Computed values

HSE06 on r²SCAN geometries run on amorphous InGaZnO4 (cooled at 270 K/ps), O atom (bonded to 1 In, 1 Ga and 2 Zn; 3.25 Å from the defect) at an O vacancy (charge 0; the missing O was bonded to 1 In, 1 Ga and 2 Zn; nearest metals Ga at 1.5 Å, Zn at 1.8 Å, In at 2.3 Å, Zn at 2.6 Å and Ga at 3.4 Å) (remark: such values missed their lab check; a learned potential made the glass; the structure isn't a minimum in HSE06; includes a lasting rearrangement of the glass) finished: C_Q(¹⁷O) = 3.34 MHz